Calculated properties

With DFT (r2SCAN), we obtain for IrAlSi in #38 a plasma frequency of 4.62 eV, a rms Fermi velocity of 6.77 ×10⁵ m/s, a resistivity times mean free path of 16.4 ×10⁻¹⁶ Ω m², a lowest plasma frequency of 3.34 eV, a highest plasma frequency of 5.46 eV and a resistivity times mean free path along best axis of 10.8 ×10⁻¹⁶ Ω m². Calculations on CaY₃Pd₁₂ in #123 with DFT (r2SCAN) yield a plasma frequency of 4.13 eV, a rms Fermi velocity of 4.72 ×10⁵ m/s, a resistivity times mean free path of 16.5 ×10⁻¹⁶ Ω m², a lowest plasma frequency of 3.91 eV, a highest plasma frequency of 4.23 eV and a resistivity times mean free path along best axis of 15.0 ×10⁻¹⁶ Ω m². With DFT (r2SCAN), we obtain for β-V₄As₃ a plasma frequency of 1.37 eV, a rms Fermi velocity of 1.63 ×10⁵ m/s, a resistivity times mean free path of 46.2 ×10⁻¹⁶ Ω m², a lowest plasma frequency of 1.07 eV, a highest plasma frequency of 1.60 eV and a resistivity times mean free path along best axis of 35.4 ×10⁻¹⁶ Ω m². With DFT (r2SCAN), we obtain for EuGaGe in P63/mmc a plasma frequency of 2.16 eV, a rms Fermi velocity of 2.82 ×10⁵ m/s, a resistivity times mean free path of 31.2 ×10⁻¹⁶ Ω m², a lowest plasma frequency of 1.91 eV, a highest plasma frequency of 2.60 eV and a resistivity times mean free path along best axis of 23.2 ×10⁻¹⁶ Ω m². Calculations on Ru₂ZrGa in #123 with DFT (r2SCAN) yield a plasma frequency of 4.82 eV, a rms Fermi velocity of 5.45 ×10⁵ m/s, a resistivity times mean free path of 12.5 ×10⁻¹⁶ Ω m², a lowest plasma frequency of 4.53 eV, a highest plasma frequency of 4.96 eV and a resistivity times mean free path along best axis of 11.3 ×10⁻¹⁶ Ω m². Calculations on NiAu₅Ga₄ in #12 with DFT (r2SCAN) yield a plasma frequency of 5.26 eV, a rms Fermi velocity of 7.29 ×10⁵ m/s, a resistivity times mean free path of 14.0 ×10⁻¹⁶ Ω m², a lowest plasma frequency of 4.76 eV, a highest plasma frequency of 5.88 eV and a resistivity times mean free path along best axis of 11.8 ×10⁻¹⁶ Ω m². Calculations on BaPuTi₂O₆ in #123 with r²SCAN+U yield a plasma frequency of 2.30 eV, a rms Fermi velocity of 2.75 ×10⁵ m/s, a resistivity times mean free path of 29.3 ×10⁻¹⁶ Ω m², a lowest plasma frequency of 2.25 eV, a highest plasma frequency of 2.33 eV and a resistivity times mean free path along best axis of 28.0 ×10⁻¹⁶ Ω m². With DFT (r2SCAN), we obtain for Nb₂Pd₅Pt₅ in #12 a plasma frequency of 2.72 eV, a rms Fermi velocity of 2.97 ×10⁵ m/s, a resistivity times mean free path of 21.6 ×10⁻¹⁶ Ω m², a lowest plasma frequency of 2.45 eV, a highest plasma frequency of 2.88 eV and a resistivity times mean free path along best axis of 18.8 ×10⁻¹⁶ Ω m².